First-principles data

Formula; Space group; System; Method; Remark; Change in germanium 2p binding energy from its perfect-crystal value [eV]
diamond-cubic Ge; Fd-3m; Pd on Ge's site, at the measured lattice, charge -2, atom: Ge with 1 Pd at 2.37 Å and 3 Ge at 2.42 to 2.49 Å, 2.4 Å from the defect; HSE06 ΔSCF on r2SCAN geometries; "such values missed their lab check; the ground state's spin is unsure; one k-point can split like atoms by about 0.3 eV"; -0.72